Simulation summary

Within r2SCAN+rVV10, a substitutional Sb impurity at the Si site ($\mathrm{Sb_{Si}}$) in orthorhombic zinc silicon nitride (#33) (site fraction 1/8) is found to have a total spin magnetic moment of the cell of 1 μB and a largest local magnetic moment (spin contribution) of 0.198 μB.

Within TM, Zr$_2$Sb (#139) is found to have a mean density of states in a window of roughly ±0.2 eV centred on E$_F$ of 0.726 states/eV per atom.

Hf2IrRhCo2Ga2 (P-4m2) was studied in r2SCAN (remark: doubtful: it includes the strain energy of another functional's geometry), where its enthalpy of mixing ΔH$_{mix}$ from the F$\bar{4}$3m end members HfRhCoGa and HfIrCoGa equals -1.683 meV per atom.

The (010) surface of Ni2GaGe2 (Pmmn) (8.2 Å film) was studied in HSE06, where its E$_{vac}$ − E$_F$ equals 4.6 eV.

Within vdW-DF3-opt2, a substitutional Be impurity at the Pd site ($\mathrm{Be_{Pd}}$) in cubic palladium diselenide (site fraction 1/16) is found to have an energy of substitution of 0.1 eV.

the Al$_2$Co$_5$Ti$_3$ (110) surface (#123) (film thickness 8.2 Å) was studied in PBEsol, where its mean density of states in a window of roughly ±0.2 eV centred on E$_F$ equals 0.600 states/eV per atom, its spin polarization near E$_F$ equals 5.79 % and its largest local magnetic moment (spin contribution) equals 0.204 μB.

Within HSE06, the (100) surface of Nb3Si2 (P4/mbm) (16.8 Å film) (remark: doubtful: it includes the strain energy of another functional's geometry) is found to have a surface energy per unit area of 2.7 J m⁻².

Within optB88-vdW, the Nb$_4$Ti (100) surface (#12) (film thickness 13.4 Å) is found to have an E$_{vac}$ − E$_F$ of 4.0 eV.

A substitutional Ge impurity at the P site ($\mathrm{Ge_{P}}$) (site 1 of 3) in ordered Ga$_{0.4}$Al$_{0.6}$P (#119) (site fraction 1/25) was studied in r2SCAN, where its theoretical widest gap in the density of states around E$_F$ equals 1.659 eV and its theoretical gap between the highest occupied and lowest unoccupied levels equals 0.000 eV.

Within r2SCAN, PtTiBa (#129) is found to have a mean atomic volume of 27 A^3/atom.

Within LDA, the Co$_2$YGe$_2$ (100) surface (#129) (film thickness 6.0 Å) (remark: doubtful: it includes the strain energy of another functional's geometry) is found to have a surface energy per unit area of 1.8 J m⁻².

ordered Rb$_{0.5}$K$_{0.5}$SbS$_2$ (#5) was studied in PBEsol+D3, where its theoretical widest gap in the density of states around E$_F$ equals 1.474 eV and its theoretical gap between the highest occupied and lowest unoccupied levels equals 1.474 eV.